Simulation summary

crystal & space group & method & SOC-induced valence-band spin splitting [meV] & α (VB spin splitting) [eV Å] & spin splitting of the conduction band [meV] & spin-splitting coefficient αCB [eV Å] \\
\hline
AgPbICl₂ & P2₁/m & r2SCAN+SOC & 0.00 & 0.00 & 0.00 & 0.00 \\
BaLa₂(Te₃O₈)(TeO₃)₂ & C2/c & r2SCAN+SOC & 0.00 & 0.00 & 0.00 & 0.00 \\
Mg₂Ga₂Se₂S₃ & P3̄m1 & r2SCAN+SOC & 0.00 & 0.00 & 0.00 & 0.00 \\
C16H13FO3S & P-1 & r2SCAN+SOC & 0.00 & 0.00 & 0.00 & 0.00 \\